{"compound": "monoclinic ZrO2", "space_group": "P21/c", "system": "Ta incorporated on the Zr sublattice complexed with Cl incorporated on the O sublattice, charge -1, spin 1/2, on the O site with 3 Zr at a mean 2.09 Å, about C1 symmetry, nucleus: Ta with 6 O at 2.09 to 2.32 Å and 1 Cl at 2.39 Å, part of the defect and with the most spin", "method": "r2SCAN on HSE06 geometries", "remark": "transition-metal guests' couplings missed their lab check; this charge is never the stable one; the orbital term is left out, and may be large; the isotropic part lacks core polarization; in a test radical the isotropic part was over 25% off the all-electron value", "¹⁸¹Ta anisotropic hyperfine parameter b (A∥ = a + 2b) [MHz]": -41.6}
{"compound": "rutile SnO2", "system": "Ta incorporated on the Sn sublattice complexed with Ga incorporated on the Sn sublattice, charge +1, spin 1/2, about Cs symmetry, nucleus: Ta with 6 O at 1.90 to 2.06 Å, part of the defect, 4.83 Å from the atom with the most spin", "method": "HSE06", "remark": "transition-metal guests' couplings missed their lab check; the isotropic part lacks core polarization; in a test radical the isotropic part was over 25% off the all-electron value", "¹⁸¹Ta anisotropic hyperfine parameter b (A∥ = a + 2b) [MHz]": 0.08}